When Ir₂O₆PbSr in P6̄m2, No. 187 is calculated with LAK, the density of states within about 0.2 eV of the Fermi energy is 0.462 states/eV per atom.